Calculated properties

amorphous indium zinc oxide with an atomic In:Zn ratio of 5:1, In atom (with a share of the trapped electrons; neighbours O at 2.14, 2.25, 2.26 and 2.27 Å; nearest metal In at 3.03 Å; 3.35 Å from the defect) at interstitial H (charge -1; as a hydroxyl; nearest metals Zn at 2.5 Å, In at 2.6 Å, In at 2.6 Å, In at 2.7 Å and In at 3.1 Å); r²SCAN ΔSCF (remark: not checked against measurements; a learned potential made the glass; it may ionize in a larger cell; metals trap two of the electrons, and in HSE06 such forms are almost never as stable as charge +1; includes a lasting rearrangement of the glass; without the cell's charged background, about 0.2 eV higher per unit of positive charge); ΔBE(In 3d) relative to the In mean in the defect-free film: -0.49 eV
amorphous multicomponent oxide with In, Ga and Zn cations in a mole ratio of 2:1:3, In atom (neighbours O at 2.06, 2.08, 2.16, 2.25 and 2.40 Å; nearest metal Zn at 3.23 Å; 2.36 Å from the defect) at interstitial H (charge +1; as a hydroxyl; nearest metals In at 2.4 Å, Zn at 2.4 Å, Zn at 2.5 Å, Zn at 2.6 Å and Zn at 2.7 Å); LAK ΔSCF on r²SCAN geometries (remark: not checked against measurements; a learned potential made the glass; without the cell's charged background, about 0.2 eV higher per unit of positive charge); ΔBE(In 3d) relative to the In mean in the defect-free film: 0.68 eV
amorphous In-Ga-Zn oxide (In:Ga:Zn = 4:1:1), In atom (with a share of the trapped electrons; neighbours O at 2.17, 2.18, 2.20 and 2.26 Å; H at 2.12 Å; nearest metal In at 2.69 Å; 1.79 Å from the defect) at an O vacancy holding one H (charge -1; as H on metal; the missing O was bonded to 4 In; nearest metals In at 1.8 Å, In at 2.1 Å, In at 2.5 Å, In at 2.5 Å and Ga at 3.4 Å); LAK ΔSCF on r²SCAN geometries (remark: not checked against measurements; a learned potential made the glass; it may ionize in a larger cell; metals trap two of the electrons, and in HSE06 such forms are almost never as stable as charge +1; without the cell's charged background, about 0.2 eV higher per unit of positive charge); ΔBE(In 3d) relative to the In mean in the defect-free film: -0.09 eV
model 2 of the amorphous SiO2/amorphous InGaZnO4 heterostructure, In atom (bonded to 5 O at 2.07 to 2.26 Å and 1 Cl at 2.61 Å; bonded to the added Cl; 1.8 Å into the amorphous InGaZnO4 from the interface) at an O vacancy with added 2 Cl (charge 0; 1.9 Å into the amorphous InGaZnO4 from the interface) in a stack; HSE06 ΔSCF (remark: atoms' shifts narrowly missed their lab check; one small model of the interface; includes a wider rearrangement of the stack); In 3d binding energy shift with respect to the same atom without the defect: 0.65 eV
amorphous In-Ga-Zn oxide (In:Ga:Zn = 3:1:1), In atom (with a share of the trapped electrons; neighbours O at 2.14, 2.15, 2.23 and 2.41 Å; nearest metal In at 2.85 Å; 4.0 Å from the defect) at interstitial H (charge -1; as a hydroxyl; nearest metals Zn at 2.3 Å, In at 2.5 Å, Zn at 2.5 Å, In at 2.7 Å and In at 3.0 Å); HSE06 ΔSCF on r²SCAN geometries (remark: not checked against measurements; a learned potential made the glass; metals trap two of the electrons, and in HSE06 such forms are almost never as stable as charge +1; without the cell's charged background, about 0.2 eV higher per unit of positive charge); ΔBE(In 3d) relative to the In mean in the defect-free film: -0.52 eV
amorphous multicomponent oxide with In, Ga and Zn cations in a mole ratio of 10:1:1, In atom (neighbours O at 2.09, 2.10, 2.16, 2.16 and 2.30 Å; nearest metal Ga at 3.01 Å), quenched structure 6, no defects; LAK ΔSCF on r²SCAN geometries (remark: not checked against measurements; a learned potential made the glass); ΔBE(In 3d) relative to the In mean in the defect-free film: 0.17 eV
amorphous In3GaZn2O8 capped with amorphous Al2O3, In atom (bonded to 5 O at 2.20 to 2.46 Å and 1 Al at 2.89 Å; 1.8 Å from the defect's centre; 1.0 Å into the amorphous In3GaZn2O8 from the interface) at an O vacancy (charge 0; 0.6 Å into the amorphous In3GaZn2O8 from the interface) in a stack; PBEsol ΔSCF on HSE06 geometries (remark: atoms' shifts narrowly missed their lab check; one small model of the interface); In 3d binding energy shift with respect to the same atom without the defect: -0.43 eV; In 3d core-level shift in the initial-state approximation, with respect to the same atom in the absence of the defect: 0.06 eV; In 3d ΔBE, final-state part (with defect minus without, same atom): -0.49 eV
amorphous indium zinc oxide with an atomic In:Zn ratio of 1:5, In atom (neighbours O at 2.14, 2.17, 2.23, 2.31 and 2.34 Å; H at 1.81 Å; nearest metal Zn at 2.75 Å; 1.81 Å from the defect) at interstitial H (charge -1; as H on metal; nearest metals In at 1.8 Å, Zn at 1.8 Å, Zn at 2.8 Å, Zn at 2.9 Å and Zn at 3.0 Å); LAK ΔSCF on r²SCAN geometries (remark: not checked against measurements; a learned potential made the glass; usually not the lowest form at this charge; without the cell's charged background, about 0.2 eV higher per unit of positive charge); ΔBE(In 3d) relative to the In mean in the defect-free film: -0.46 eV
amorphous-phase In2O3, In atom (neighbours O at 2.07, 2.12, 2.16, 2.27, 2.27 and 2.30 Å; nearest metal In at 3.09 Å; 2.69 Å from the defect) at interstitial H (charge +1; as a hydroxyl; nearest metals In at 2.4 Å, In at 2.4 Å, In at 2.5 Å, In at 2.7 Å and In at 3.5 Å); LAK ΔSCF on r²SCAN geometries (remark: not checked against measurements; a learned potential made the glass; the structure isn't a minimum in HSE06; without the cell's charged background, about 0.2 eV higher per unit of positive charge); ΔBE(In 3d) relative to the In mean in the defect-free film: 0.17 eV
amorphous InGaZnO4, In atom (with a share of the trapped electrons; neighbours O at 2.10, 2.21, 2.34 and 2.41 Å; nearest metal In at 2.98 Å; 2.09 Å from the defect) at an O vacancy with one H 4.1 Å away (charge -1; as H on metal; the missing O was bonded to 2 Ga and 1 Zn; the metals nearest to the vacant site are In at 2.0 Å, In at 2.1 Å, In at 2.4 Å, Ga at 2.8 Å and Ga at 3.5 Å); r²SCAN ΔSCF (remark: not checked against measurements; a learned potential made the glass; it may ionize in a larger cell; metals trap two of the electrons, and in HSE06 such forms are almost never as stable as charge +1; without the cell's charged background, about 0.2 eV higher per unit of positive charge); ΔBE(In 3d) relative to the In mean in the defect-free film: -0.85 eV
amorphous In-Ga-Zn oxide (In:Ga:Zn = 3:1:2), In atom (neighbours O at 2.06, 2.06, 2.11, 2.22 and 2.25 Å; nearest metal Zn at 3.11 Å; 2.53 Å from the defect) at interstitial H (charge +1; as a hydroxyl; nearest metals Zn at 2.5 Å, In at 2.5 Å, In at 2.8 Å, In at 2.9 Å and Ga at 2.9 Å); r²SCAN ΔSCF (remark: not checked against measurements; a learned potential made the glass; without the cell's charged background, about 0.2 eV higher per unit of positive charge); ΔBE(In 3d) relative to the In mean in the defect-free film: 0.58 eV
amorphous In-Ga oxide (In:Ga = 3:1), In atom (with a share of the trapped electrons; neighbours O at 2.10, 2.13, 2.17 and 2.20 Å; nearest metal Ga at 3.12 Å; 1.85 Å from the defect) at an O vacancy (charge 0; the missing O was bonded to 4 In; nearest metals In at 1.8 Å, In at 2.0 Å, In at 2.4 Å, In at 2.6 Å and In at 3.3 Å); r²SCAN ΔSCF (remark: not checked against measurements; a learned potential made the glass; it may ionize in a larger cell); ΔBE(In 3d) relative to the In mean in the defect-free film: -0.61 eV
amorphous indium gallium oxide with an atomic In:Ga ratio of 1:5, In atom (neighbours O at 2.03, 2.13, 2.21, 2.24, 2.36 and 2.43 Å; nearest metal Ga at 3.07 Å), quenched structure 8, no defects; LAK ΔSCF on r²SCAN geometries (remark: not checked against measurements; a learned potential made the glass); ΔBE(In 3d) relative to the In mean in the defect-free film: 0.27 eV
amorphous indium gallium oxide with an atomic In:Ga ratio of 1:2, In atom (neighbours O at 2.07, 2.12, 2.14, 2.19 and 2.26 Å; nearest metal Ga at 2.95 Å; 2.86 Å from the defect) at interstitial H (charge +1; as a hydroxyl; nearest metals Ga at 2.5 Å, In at 2.9 Å, In at 2.9 Å, Ga at 3.0 Å and Ga at 3.2 Å); LAK ΔSCF on r²SCAN geometries (remark: not checked against measurements; a learned potential made the glass; the structure isn't a minimum in HSE06; without the cell's charged background, about 0.2 eV higher per unit of positive charge); ΔBE(In 3d) relative to the In mean in the defect-free film: 0.17 eV
amorphous indium gallium oxide with an atomic In:Ga ratio of 2:1, In atom (neighbours O at 2.08, 2.10, 2.20 and 2.25 Å; H at 1.79 Å; nearest metal In at 3.17 Å; 1.79 Å from the defect) at interstitial H (charge -1; as H on metal; nearest metals In at 1.8 Å, In at 2.3 Å, Ga at 2.5 Å, In at 3.2 Å and Ga at 3.5 Å); r²SCAN ΔSCF (remark: not checked against measurements; a learned potential made the glass; usually not the lowest form at this charge; without the cell's charged background, about 0.2 eV higher per unit of positive charge); ΔBE(In 3d) relative to the In mean in the defect-free film: -0.59 eV
amorphous In-Ga-Zn oxide (In:Ga:Zn = 5:1:3), In atom (neighbours O at 2.09, 2.18, 2.27, 2.28 and 2.38 Å; H at 1.79 Å; nearest metal Zn at 2.95 Å; 1.79 Å from the defect) at an O vacancy with one H 3.0 Å away (charge -1; as H on metal; the missing O was bonded to 1 Ga and 2 Zn; the metals nearest to the vacant site are Ga at 1.6 Å, Zn at 1.7 Å, Zn at 2.0 Å, Zn at 3.0 Å and Zn at 3.2 Å); r²SCAN ΔSCF (remark: not checked against measurements; a learned potential made the glass; it may ionize in a larger cell; metals trap two of the electrons, and in HSE06 such forms are almost never as stable as charge +1; without the cell's charged background, about 0.2 eV higher per unit of positive charge); ΔBE(In 3d) relative to the In mean in the defect-free film: -0.44 eV
amorphous multicomponent oxide with In, Ga and Zn cations in a mole ratio of 5:1:6, metal with a share of the trapped electrons at interstitial H (charge -1; with two electrons trapped on metals); HSE06 ΔSCF on r²SCAN geometries (remark: not checked against measurements; a learned potential made the glass; without the cell's charged background, about 0.2 eV higher per unit of positive charge; most sites may ionize in a larger cell; some sites aren't minima in HSE06; most sites include a lasting rearrangement of the glass; most sites are probably less stable than at charge +1); In 3d XPS binding-energy shift from the element's average in the defect-free film (mean over 34 In-occupied sites): -0.49 eV; In 3d XPS binding-energy shift from the element's average in the defect-free film (lowest of 34 sites occupied by In): -0.94 eV; In 3d core-level binding energy shift relative to the In average in the defect-free film (maximum over 34 sites where the atom is In): -0.12 eV; mean In 3d core-level binding-energy shift over the 13 sites bonded to 3 O (relative to the In mean in the defect-free film): -0.47 eV; mean In 3d core-level binding-energy shift over the 15 sites bonded to 4 O (relative to the In mean in the defect-free film): -0.46 eV; mean In 3d core-level binding-energy shift over the 6 sites bonded to 5 O (relative to the In mean in the defect-free film): -0.61 eV